Calculated properties

- Mg4GeSe5 [I4/m]: MS2 (remark: doubtful: it includes the strain energy of another functional's geometry) ΔEf -1.11 eV per atom
- HfZr2NbN4 [I4/mmm]: r2SCAN ΔEf -1.72 eV per atom
- Pd4SiGe3 [Pmm2]: HSE06 ΔEf 0.31 eV per atom
- Sr2Ir3Rh [R-3m]: PBEsol ΔEf -0.23 eV per atom